ZrNbGa6 (#123) | r2SCAN, for its lowest face | surface energy: 1.36 J/m² | work function: 4.47 eV